DFT results

polar Pca2₁ Hf0.5Zr0.5O2 containing La on 12.5% of cation sites together with compensating O-site vacancies on 3.12% of O sites, zero stress, one Hf14Zr14La4O62 SQS supercell, coherent switching, oxygen moving across the cation planes, Pbcm pathway / HSE06 on r2SCAN+rVV10 geometries (remark: includes an atom's hop to another site) / computed band gap (at the transition state) 4.36 eV
otherwise H-saturated Si(001)(2×1) containing rebonded SB steps, reaction BH3(g) → BH2* + H* (dissociative adsorption) at two neighbouring rebonded atoms at a step's foot (bare Si and bare Si), periodic surface cell, 4.73 nm² / rev-vdW-DF2//r2SCAN+rVV10 (remark: not checked against measurements) / energy of the product relative to the separated reactants -2.42 eV